crystal	space group	method	energy width ΔE of the hyperbolic window [eV]	average imaginary part of the interband relative permittivity (800–2500 nm)
TmHg$_{3}$	P6$_{3}$/mmc	r2SCAN meta-GGA	0.00	50